Simulation summary

With r2SCAN+rVV10, we obtain for a free-standing (101) film of 8 cation layers cut from tetragonal (P42/nmc) HfO2 (indexed on a 3.6 × 3.6 × 5.2 Å cell, with 4 H2O taken up on each face per 45 Å² cell) (remark: not checked against measurements; it may have no barrier to the lower form; only metastable) a cation layer 1–2 spacing change vs. bulk (layer 1 at surface, avg. of both sides) of 1.1 %, a cation layer 2–3 spacing change vs. bulk (layer 1 at surface, avg. of both sides) of 0.4 %, a cation layer 3–4 spacing change vs. bulk (layer 1 at surface, avg. of both sides) of 0.2 % and a cation layer 4–5 spacing change vs. bulk (layer 1 at surface, avg. of both sides) of 0.1 %.